Computed values

compound	case	functional	remark	E$_{th}$ (thermochemical, 0 K) [eV]
AsClBr⁻ + Br dissociation channel of electron attachment to an isolated AsClBr$_{2}$ molecule	-	PBE0-D3(BJ)//ωB97X-D3(BJ)	not checked against measurements; a ground state's spin is unsure	0.86
the gas-phase dissociative ionization e⁻ + AlMe3(AsH3) → AlMe3⁺ + AsH3 + 2 e⁻	-	PBE0-D3(BJ)//ωB97X-D3(BJ)	not checked against measurements	9.13
gas-phase electron-impact dissociative ionization e + WOS$_{2}$ → WS$_{2}$⁺ + O + 2e	-	B2GP-PLYP-D3(BJ)//ωB97X-D3(BJ)	not checked against measurements; spin-contaminated	14.80
formation of the SnBr⁺/H⁻ ion pair in electron collisions with free SnHBr molecules	-	CCSD(T)//ωB97X-D3(BJ)	not checked against measurements	8.87
gas-phase electron-impact dissociative ionization e + SnOCl → SnO⁺ + Cl + 2e	-	PBE0-D3(BJ)//ωB97X-D3(BJ)	not checked against measurements	11.52
the gas-phase dissociative ionization e⁻ + CCl4 → CCl3 + Cl⁺ + 2 e⁻	-	B2GP-PLYP-D3(BJ)//ωB97X-D3(BJ)	this method's mean absolute error is over its lab check's limit	15.69
the gas-phase dissociative ionization e⁻ + MgCp(NHMe) → MgCp + NHMe⁺ (rearranged) + 2 e⁻	-	PBE0-D3(BJ)//ωB97X-D3(BJ)	not checked against measurements	9.03
the gas-phase ion-pair formation e⁻ + TaOF3 → TaOF2⁺ + F⁻ + e⁻	-	PBE0-D3(BJ)//ωB97X-D3(BJ)	not checked against measurements	12.19
gas-phase dissociative electron attachment e⁻ + Si(SiMe3)F2 → SiF2⁻ + SiMe3	-	ωB97M-V//ωB97X-D3(BJ)	not checked against measurements	1.07
gas-phase DEA channel PO(OH) + e⁻ → PO⁻ + OH	-	PBE0-D3(BJ)//ωB97X-D3(BJ)	not checked against measurements	3.41
gas-phase dissociative ionization e⁻ + In(O)Me → InO + CH3⁺ + 2 e⁻	-	PBE0-D3(BJ)//ωB97X-D3(BJ)	not checked against measurements	12.13
gas-phase dissociative electron attachment e⁻ + BMe2(OSiH3) → BMe(OSiH3) + CH3⁻	-	ωB97M-V//ωB97X-D3(BJ)	not checked against measurements	4.37
gas-phase dissociative ionization e⁻ + EtCOOH → C2H5 + HOCO⁺ + 2 e⁻	parent molecule: propionic acid	ωB97M-V//ωB97X-D3(BJ)	-	12.00
dissociative attachment process e + C$_{2}$F → C⁻ + CF in the gas phase	parent molecule: fluoroethynyl radical	PBE0-D3(BJ)//ωB97X-D3(BJ)	not checked against measurements	4.04
the gas-phase dissociative electron attachment e⁻ + GeMe2Br → GeMe2⁻ + Br	-	B2GP-PLYP-D3(BJ)//ωB97X-D3(BJ)	not checked against measurements	2.10
reaction PbH$_{3}$(g) + e⁻ → PbH$_{2}$⁺(g, loosely bound complex) + H⁻(g) + e⁻	-	CCSD(T)//ωB97X-D3(BJ)	not checked against measurements	7.27
the gas-phase dissociative electron attachment e⁻ + RhCp(PF3) → RhCp⁻ + PF3	-	ωB97M-V//ωB97X-D3(BJ)	not checked against measurements; a ground state's spin is unsure	1.25
the gas-phase dissociative ionization e⁻ + NbF5(C2H4) → NbF5 + C2H4⁺ + 2 e⁻	-	B2GP-PLYP-D3(BJ)//ωB97X-D3(BJ)	not checked against measurements	10.66
gas-phase dissociative ionization e⁻ + ZnEt2(NHMe2) → ZnEt(NHMe2)⁺ + C2H5 + 2 e⁻	-	r²SCAN-D4//ωB97X-D3(BJ)	not checked against measurements	7.42
the gas-phase dissociative ionization e⁻ + NMe2Pr → CH3NCH2CH2CH3⁺ (rearranged) + CH3 + 2 e⁻	parent molecule: N,N-dimethylpropylamine	ωB97M-V//ωB97X-D3(BJ)	-	8.34
the gas-phase dissociative ionization e⁻ + PtBr2(CO)2 → PtBr2(CO)⁺ + CO + 2 e⁻	-	ωB97M-V//ωB97X-D3(BJ)	not checked against measurements	11.16
gas-phase ion-pair formation e⁻ + Ga(EtCp)Me2 → Ga(EtCp)Me⁺ + CH3⁻ + e⁻	-	ωB97M-V//ωB97X-D3(BJ)	not checked against measurements	8.24
the gas-phase dissociative electron attachment e⁻ + TaO2F → TaO2⁻ + F	-	B2GP-PLYP-D3(BJ)//ωB97X-D3(BJ)	not checked against measurements	3.77
gas-phase dissociative electron attachment e⁻ + MoCl4(OtBu) → MoCl4⁻ + OtBu	-	r²SCAN-D4//ωB97X-D3(BJ)	not checked against measurements	0.00